Simulation summary

Calculations on the band of the symmetric B-H stretch of BH2 bonded to two Ge (one mode per cell) at the reacting site after the step BH3(g) + H* → BH2* + H2(g) (at a surface Ge atom next to Ge) on H-capped (001) face of silicon with 2×1 periodicity (simulation cell of 2.4 nm²) with DFT (PBEsol) (remark: not checked against measurements; the product may have lower forms; rough, from few k-points) yield an in-plane IR intensity per cell (x + y) of 2.7 km/mol.

With rev-vdW-DF2, we obtain for the band of the O-H stretch of hydrogen-bonded OH bonded to two Al (the higher in wavenumber of 2 such; one mode per cell) at the reacting site after the step O-H* + SiMe3(NMe2) → O-SiMe3* + HNMe2 on hydroxylated α-Al₂O₃(0001) (15.3 bridging OH/nm²) (simulation cell of 1.4 nm²) (remark: not checked against measurements; the product may have lower forms) an IR intensity per cell with the field normal to the surface of 0.5 km/mol.

With r2SCAN+rVV10, we obtain for the band of the bend of OH bonded to two Hf (the highest in wavenumber of 3 such; 2 modes per cell) at the reacting site before the step O-H* + SiMe3(NMe2) → O-SiMe3* + HNMe2 on hydroxyl-covered monoclinic HfO₂(001) with 7.6 bridged OH groups per nm² (simulation cell of 1.1 nm²) (remark: not checked against measurements) an IR intensity per cell with the field normal to the surface of 1.4 km/mol.

Calculations on the band of the Ge-P stretch of PH2 bonded to Ge (mixed with the motion of the slab's own bonds; one mode per cell) at the reacting site after the step PH3(g) → PH2* + H* (at two bonded surface atoms (bare Ge and bare Ge)) on Ge(110) covered with hydrogen except at the reacting site (simulation cell of 1.4 nm²) with rev-vdW-DF2 (remark: not checked against measurements; the product may have lower forms) yield an IR intensity per cell with the field normal to the surface of 0.8 km/mol.

With DFT (PBEsol), we obtain for the band of the O-H stretch of OH bonded to two Zr (the lower in wavenumber of 2 such; one mode per cell) at the reacting site after the step O-H* + HfCl4 → O-HfCl3* + HCl on hydroxylated monoclinic ZrO2(-111), with 4.5 bridging OH per nm² (1.3 nm² cell) (remark: not checked against measurements; the product may have lower forms; rough, from few k-points) an in-plane IR intensity per cell (x + y) of 170 km/mol.

With rev-vdW-DF2, we obtain for the band of the bend of OH bonded to Si (mixed with the Si-O stretch of OH bonded to Si; motion of the slab's own bonds; the lower in wavenumber of 2 such; one mode per cell) at the reacting site before the step O-H* + SiCl4 → O-SiCl3* + HCl on amorphous SiO₂ slab bearing 4.1 OH per square nanometer of surface (simulation cell of 1.5 nm²) (remark: not checked against measurements; one small patch, and a learned potential made the glass; less sure, as it couples to atoms that were held) an IR intensity per cell with the field normal to the surface of 20 km/mol.

Calculations on the band of the antisymmetric C-H stretch of CH3 bonded to C (2 modes per cell) at the reacting site after the step N-H* + Si(nPr)Cl3 → N-Si(nPr)Cl2* + HCl on β-Si3N4(0001) with 6.0 NH2 and 6.0 NH per nm² (1.5 nm² cell) with DFT (PBEsol) (remark: not checked against measurements; the product may have lower forms; rough, from few k-points) yield an in-plane IR intensity per cell (x + y) of 60 km/mol.

With DFT (PBEsol), we obtain for the band of the skeletal bend at N bonded to two C and Hf (mixed with the rock of CH3 bonded to C; antisymmetric Hf-N stretch of N bonded to two C and Hf; one mode per cell) at the reacting site after the step N-H* + Hf(NEtMe)4 → N-Hf(NEtMe)3* + HNEtMe on (10-10) face of AlN whose topmost Al atoms each carry one NH₂ and whose topmost N atoms each carry one H (simulation cell of 0.9 nm²) (remark: not checked against measurements; the product may have lower forms) an IR intensity per cell with the field normal to the surface of 0.9 km/mol.